DFT results

Compound	Symmetry	Functional	Remark	E_mix (ref. P2SSe2 and Sb2SSe2, both C2/m) [meV atom⁻¹]
Sb3PS2Se4	Cm	rVV10	doubtful: the cell and its end members may not have kept one structure	22.90
P3S2SbSe4	Cm, no. 8	HSE06+D3(BJ)	doubtful: the cell and its end members may not have kept one structure	10.17